First-principles data

[r2SCAN+U shifted to the HSE06 gap] LaO₂₄P₆Ti₄ (space group P1): computed onset above band gap = 0.07 eV, onset of direct absorption at 10 per μm = 4.58 eV, direct absorption at 589 nm = 0.11 per μm, efficiency of an ideal solar cell 0.5 μm thick by direct absorption = 13.3 %
[r2SCAN] B₂Mg₂MoRh₅ (space group P4/mbm): permittivity at 633 nm (ε1) = 7.4, permittivity at 633 nm (ε2) = 19
[r2SCAN+rVV10] AmCl₆KRb₂ (space group R3̄m): effective density of valence states at 300 K = 9.3e+20 per cm³, distance to the next valence band of its spin = 0.00 eV, distance to the valence top of the other spin = 1.75 eV
[r2SCAN+rVV10] RbAgCrTe3 (space group P21/m): electrons per atom (filled shells, Rb 4p) = 6.0, band centre from the Fermi level (filled shells, Rb 4p) = -11.47 eV, electrons per atom (filled shells, Ag 4d) = 9.9, band centre from the Fermi level (filled shells, Ag 4d) = -4.31 eV, electrons per atom (filled shells, Cr 3d) = 4.9, band centre from the Fermi level (filled shells, Cr 3d) = -1.89 eV
[r2SCAN] B₂O₆Sr₂Zn (space group C2/m): quadrupole coupling size (Zn) = 19.3 MHz, highest NQR line (Zn) = 5.71 MHz, field gradient Vzz (B) = 2.67 ×10²¹ V/m², field gradient's asymmetry (B) = 0.09, quadrupole coupling size (B) = 2.62 MHz, highest NQR line (B) = 1.31 MHz
[r2SCAN+rVV10] Br₅CdPd (space group C2/c): width of hyperbolic range = 1.09 eV, mean interband ε2 from 800 to 2500 nm = 1.6
[r2SCAN+rVV10] C₁₄H₁₄O₃ (space group P1̄): energy above hull = 206 meV/atom, cohesive energy = 5.00 eV/atom, density = 1.46 g/cm³
[r2SCAN] Ba₂Na₂O₂S₄U (space group P1̄): bulk over shear modulus = 1.94, longitudinal sound speed = 3.96 km/s, transverse sound speed = 2.19 km/s, mean sound speed = 2.44 km/s, Debye temperature = 254 K, minimum lattice thermal conductivity = 0.57 W/(m K)
[r2SCAN] Ca3Au8Sn (space group R3m): plasma frequency = 3.04 eV, rms Fermi velocity = 5.32 ×10⁵ m/s, resistivity times mean free path = 29.7 ×10⁻¹⁶ Ω m², lowest plasma frequency = 2.93 eV, highest plasma frequency = 3.25 eV, resistivity times mean free path along best axis = 25.9 ×10⁻¹⁶ Ω m²
[r2SCAN+rVV10] CdCu₂Se₂SiTe₂ (space group Fmm2): field gradient Vzz (Cu) = 0.62 ×10²¹ V/m², field gradient's asymmetry (Cu) = 0.27, quadrupole coupling size (Cu) = 3.30 MHz, highest NQR line (Cu) = 1.67 MHz, field gradient Vzz (Cd) = 5.37 ×10²¹ V/m², field gradient's asymmetry (Cd) = 0.55
[r2SCAN+rVV10] CuPbSe₃Sm (space group Cmcm): nearest neighbours (Cu–Se) = 2.45 Å, nearest neighbours (Sm–Se) = 2.89 Å, nearest neighbours (Pb–Se) = 3.10 Å
[r2SCAN] Ca₂CoIrN₂ (space group Pmmm): nearest neighbours (Co–N) = 1.78 Å, nearest neighbours (Ir–N) = 1.86 Å, nearest neighbours (Ca–N) = 2.54 Å
[r2SCAN+rVV10] PdPrSb₂ (space group P4/nmm): resistivity times mean free path along worst axis = 42.4 ×10⁻¹⁶ Ω m²
[r2SCAN+SOC] NaMgAlCl6 (space group P-31c): valence spin splitting = 0.00 meV, valence spin splitting coefficient α = 0.00 eV Å, conduction spin splitting = 0.00 meV, conduction spin splitting coefficient α = 0.00 eV Å
[r2SCAN+rVV10] CsAlBr₄ (cesium tetrabromoaluminate) (space group Pnma): electron mass (along b) = 0.35 m_e, electron mass (along c) = 0.41 m_e, electron mass (along a) = 0.43 m_e
[r2SCAN] K2AsS3 (space group C2/m): r2SCAN gap without the coupling = 2.34 eV
[r2SCAN+U] F₆MoSrTl (space group P3̄1c): hole mass (in the ab plane) = 5.9 m_e, hole mass (along c) = 4.0 m_e
[r2SCAN] Ca₃N₃Rh (space group P6₃/m): nearest neighbours (Rh–N) = 1.90 Å, nearest neighbours (Ca–N) = 2.44 Å
[r2SCAN+rVV10] AgSe₄Sn₂Y (space group P2/m): bulk modulus = 62 GPa
[r2SCAN+U] AgBr₅CeRb (space group C2/c): band centre from the valence band top (filled shells, Ce 4f) = -0.13 eV, electrons per atom (filled shells, Br 4p) = 5.5, band centre from the valence band top (filled shells, Br 4p) = -2.30 eV
[r2SCAN] CCoGaY₂ (space group P4/mmm): plasma frequency = 2.81 eV, rms Fermi velocity = 3.24 ×10⁵ m/s, resistivity times mean free path = 22.3 ×10⁻¹⁶ Ω m², lowest plasma frequency = 2.52 eV, highest plasma frequency = 2.95 eV, resistivity times mean free path along best axis = 20.1 ×10⁻¹⁶ Ω m²
[r2SCAN+rVV10 shifted to the HSE06 gap] Ca₄RaTe₅ (space group C2/m): refractive index at 589 nm (along b) = 2.59, refractive index at 589 nm (at 52° from a) = 2.60, refractive index at 589 nm (at 22° from c) = 2.61
[r2SCAN] BiO₁₁Sr₂V₃ (space group P1̄): distance to the next valence band = 0.10 eV
[r2SCAN] Ag₅Al₃La₂ (space group P4̄m2): mean Bader charge (La) = 1.50 e, mean Bader charge (Ag) = -0.75 e, mean Bader charge (Al) = 0.24 e
[HSE06] K4ThMo4O16 (space group I41/a): computed band gap = 5.55 eV
[r2SCAN+rVV10 shifted to the HSE06 gap] Cl₆K₂MgSr (space group P2₁/c): onset of direct absorption at 1 per μm = 6.90 eV, computed onset above band gap = 0.05 eV, onset of direct absorption at 10 per μm = 7.57 eV, direct absorption at 589 nm = 0.00 per μm, efficiency of an ideal solar cell 0.5 μm thick by direct absorption = 0.0 %
[r2SCAN] CaNi₁₀Sc (space group Pmmm): field gradient Vzz (Ca) = 2.42 ×10²¹ V/m², field gradient's asymmetry (Ca) = 0.05, quadrupole coupling size (Ca) = 2.38 MHz, highest NQR line (Ca) = 0.511 MHz, field gradient Vzz (Sc) = 3.85 ×10²¹ V/m², field gradient's asymmetry (Sc) = 0.08
[r2SCAN] HfNiGa (space group P-62c): mean Bader charge (Hf) = 1.60 e, mean Bader charge (Ni) = -1.23 e, mean Bader charge (Ga) = -0.37 e
[r2SCAN] Ag₆BaIn₁₂ (space group R3̄m): states at the Fermi level per eV per atom of its element (Ba 5d) = 0.35, states at the Fermi level per eV per atom of its element (Ag 4d) = 0.059, states at the Fermi level per eV per atom of its element (In 5s) = 0.13, states at the Fermi level per eV per atom of its element (In 5p) = 0.35
[r2SCAN+rVV10] As₃La₆S₂Se (space group C2/m): absorption of a small sphere in water (400 to 700 nm) = 9.4 μm²/μm³, absorption of a small sphere in water (700 to 1350 nm) = 23 μm²/μm³
[r2SCAN+rVV10] AuInZrTe3 (space group P21/m): band centre from the valence band top (filled shells, Zr 4d) = -3.18 eV, electrons per atom (filled shells, Te 5s) = 1.8, band centre from the valence band top (filled shells, Te 5s) = -11.87 eV, electrons per atom (filled shells, Te 5p) = 4.4, band centre from the valence band top (filled shells, Te 5p) = -3.33 eV
[r2SCAN] Ba2Sr2In3 (space group R-3m): magnetisation = 0.040 T, spin polarisation at Fermi level = -85 %